crystal & symmetry & functional & result \\
\hline
BaLa₂O₄ & Fd3̄m & DFT-HSE06 & computed bandgap 4.8 eV \\
TiVW & P4/nmm & DFT-r2SCAN & unscreened free-carrier plasma energy ħω_p 4.92 eV; lowest bare plasma energy over all polarisations 2.26 eV; lowest plasmon excitation energy 15.30 eV; −ε1/ε2 at 633 nm 0.10; solar-weighted absorptance of an optically thick sample 37 %; luminous transmittance of a 10 nm thick film 21 % \\
SrVHTeO6 & P21/c & DFT-r2SCAN & computed lowest direct bandgap 3.68 eV; computed SOC-corrected band gap 3.65 eV \\
SrMgCuSn₂ & I4̄m2 & DFT-r2SCAN & Bader volume averaged over Sr sites 20.8 Å³; Bader volume averaged over Mg sites 7.2 Å³; Bader volume averaged over Cu sites 21.0 Å³; Bader volume averaged over Sn sites 38.0 Å³ \\
ordered W₀.₅Mo₀.₅ & P1̄ & DFT-r2SCAN & density of states at the Fermi level 0.44 per eV per atom \\
CaRh6In5 & Cmmm & DFT-r2SCAN & intensity reflection coefficient at 450 nm 47 %; intensity reflection coefficient at 550 nm 51 %; intensity reflection coefficient at 633 nm 52 %; intensity reflection coefficient at 650 nm 52 % \\
Ba3Mg2In9 & Immm & DFT-r2SCAN & shortest In–In distance 2.98 Å; shortest Mg–In distance 3.03 Å; shortest Ba–In distance 3.56 Å \\
cuspidine (Ca₄Si₂O₇F₂) & - & DFT-r2SCAN & Bader volume averaged over Ca sites 12.0 Å³; Bader volume averaged over Si sites 2.9 Å³; Bader volume averaged over O sites 17.2 Å³; Bader volume averaged over F sites 14.6 Å³ \\
C₁₀H₁₀Cl₄OTi₂ & P2₁/c & r²SCAN+rVV10 shifted to the HSE06 gap & refractive index extrapolated to infinite wavelength 1.86; high-frequency dielectric constant ε∞ 3.45; refractive index at 589 nm 1.93; double refraction at long wavelengths 0.021; optical anisotropy Δn (589 nm) 0.029; Abbe number 16 \\
Y₄RuSe₃ & Cmmm & DFT-r2SCAN & computed bandgap 0.0 eV \\
KCeBr₃ & C2/m & r²SCAN+U & CBM effective mass 6.30 mₑ \\
Ba₈PdO₂ & C2/m & r²SCAN+rVV10 & Ba 5p orbital occupancy per atom 5.9; normalized first moment of the occupied Ba 5p projected density of states about EF -14.33 eV; Pd 4d orbital occupancy per atom 9.7; normalized first moment of the occupied Pd 4d projected density of states about EF -2.95 eV; O 2p orbital occupancy per atom 5.3; normalized first moment of the occupied O 2p projected density of states about EF -3.93 eV \\